| crystal | space group | functional | result |
|---|---|---|---|
| La3YNi4 intermetallic | Pmm2 | DFT (r2SCAN) | imaginary part of the dielectric constant due to interband transitions at 0.5 eV 65; imaginary part of the dielectric constant due to interband transitions at 0.75 eV 34; imaginary part of the dielectric constant due to interband transitions at 1 eV 27; imaginary part of the dielectric constant due to interband transitions at 1.25 eV 27; imaginary part of the dielectric constant due to interband transitions at 1.5 eV 24; imaginary part of the dielectric constant due to interband transitions at 2 eV 21 |
| Bi3SbO7 | P-1 | DFT (r2SCAN) | average partial charge on bismuth by Bader partitioning 1.97 e; average partial charge on antimony by Bader partitioning 3.08 e; average partial charge on oxygen by Bader partitioning -1.28 e |
| C14H13N3O4S | P-1 | r2SCAN+rVV10 shifted to the HSE06 gap | refractive index at 589 nm at 43° to the c axis 1.76; index of refraction at 589 nm along a principal axis tilted 21° from b 1.99; refractive index at 589 nm at 48° to the c axis 2.13 |
| LuMo2O7F | P2/c | DFT (r2SCAN) | distance to the convex hull 0.0 meV/atom; cohesion energy 6.00 eV per atom; ρ 5.35 g cm⁻³ |
| BaAlCl5 | C2/c | r2SCAN+rVV10 | Al quadrupolar coupling constant C_Q (absolute value) 0.847 MHz; highest pure quadrupole resonance frequency of aluminum 0.247 MHz |
| PbPuBr6 (lead plutonium bromide) | C2/m | r2SCAN+rVV10 | atomic volume 35.3 Å³/atom |
| Zr3CoZn intermetallic | C2/m | DFT (r2SCAN) | heat of formation -0.14 eV per atom |
| BaU2B2O10 | C2/m | DFT (r2SCAN) | Ba 5p orbital occupancy per atom 5.9; barycentre of the filled part of the Ba 5p band referenced to the valence band edge E_v -10.19 eV; U 6d orbital occupancy per atom 1.7; barycentre of the filled part of the U 6d band referenced to the valence band edge E_v -3.21 eV; U 5f orbital occupancy per atom 2.5; barycentre of the filled part of the U 5f band referenced to the valence band edge E_v -1.76 eV |
| Am2GeMoO8 | I-4 | hybrid DFT (HSE06) | calculated band gap 2.36 eV |
| α-ThSi2-type lanthanum digermanide | I4_1/amd | DFT (r2SCAN) | atomic volume 24.1 Å³/atom |
| AgAlSnS4 (silver aluminum tin sulfide) | Imma | DFT (r2SCAN) | distance to the convex hull 17 meV/atom; cohesion energy 3.79 eV per atom; ρ 4.39 g cm⁻³; formation energy with SOC -0.713 eV per atom |
| Sc5Zr4Zn intermetallic | P4/mmm | DFT (r2SCAN) | average partial charge on scandium by Bader partitioning 1.12 e; average partial charge on zirconium by Bader partitioning -1.02 e; average partial charge on zinc by Bader partitioning -1.50 e |
| KZnInSe3 (potassium zinc indium selenide) | P2_1/m | r2SCAN+rVV10 | distance to the convex hull 57 meV/atom; cohesion energy 3.18 eV per atom; ρ 4.70 g cm⁻³ |
| Na3CePu2Se6 (sodium cerium plutonium selenide) | C2/m | r2SCAN+rVV10 | electron effective mass m* 24.00 mₑ |
| CaPt2Si2 | I4/mmm | DFT (r2SCAN) | Drude plasma energy ħΩ_p 6.34 eV; root mean square (RMS) electron velocity on the Fermi surface 8.67 ×10⁵ m/s; electrical resistivity times electron MFP 11.1 ×10⁻¹⁶ Ω m²; ħω_p,min 3.96 eV; ω_p,max 7.25 eV; resistivity × MFP along the best axis 8.67 ×10⁻¹⁶ Ω m² |
| La2Pt4InSb3 (lanthanum platinum indium antimonide) | P-4m2 | DFT (r2SCAN) | average Bader volume of La 22.8 Å³; average Bader volume of Pt 24.5 Å³; average Bader volume of In 18.8 Å³; average Bader volume of Sb 21.6 Å³ |
| Ba3Al2ThO8 (barium aluminum thorium oxide) | P-3m1 | DFT (r2SCAN) | minimum Al–O interatomic distance 1.71 Å; minimum Th–O interatomic distance 2.30 Å; minimum Ba–O interatomic distance 2.34 Å |
| SmRhGe | Pnma | DFT (r2SCAN) | small-sphere absorption in water over the 400–700 nm range 15 μm²/μm³; small-sphere absorption in water over the 700–1350 nm range 6.6 μm²/μm³ |
| TaMoAu intermetallic | P2_1/m | DFT (r2SCAN) | color coordinate L* 78; CIE a* 1; color parameter b* -3; chroma (C*_ab) 3 |
| BaHCl | P4/nmm | DFT (r2SCAN) | valence-band separation E_v1 − E_v2 0.11 eV |
| C7H9FO3 | P2_12_12_1 | r2SCAN+rVV10 | F-site V_zz 28.7 ×10²¹ V/m²; electric field gradient asymmetry η at the fluorine nucleus 0.02 |
| AgIn3Sn2 intermetallic | Cmmm | DFT (r2SCAN) | N(E_F) 0.41 per eV per atom |
| Sc3RuZn8 intermetallic | P3m1 | DFT (r2SCAN) | average Bader volume of Sc 11.7 Å³; average Bader volume of Ru 21.4 Å³; average Bader volume of Zn 16.2 Å³ |
| CsC2O2 | C2/m | DFT (r2SCAN) | modulus of elasticity in shear 6.7 GPa; elastic modulus 17.9 GPa; Poisson's ratio ν 0.34; ρ 3.33 g cm⁻³; bulk modulus (K) 15.1 GPa; universal anisotropy index A^U 2.3 |